DFT results

Compound & Case & Theory & Remark & Result \\
\hline
monoclinic Hf$_{0.5}$Zr$_{0.5}$O$_{2}$ of space group P21/c doped with La (3.12% of cation sites) and Y (3.12% of cation sites), compensated by vacancies on 1.56% of O sites & fully relaxed, single Hf$_{15}$Zr$_{15}$LaYO$_{63}$ SQS & HSE & not checked against measurements & calculated band gap (counting any defect levels) 5.2 eV \\
Ruddlesden-Popper form of Ca$_{2}$ZrO$_{4}$ & Pbca (No. 61), (001) film strained biaxially by 0% & DD-PBE0 on r2SCAN+rVV10 geometries & not checked against measurements & calculated band gap 6.3 eV \\